Calculated properties

vdW-DF-cx gives SrPd2In (Pmma) (-1% biaxial strain in the (001) plane) a calculated band gap of 0.0 eV.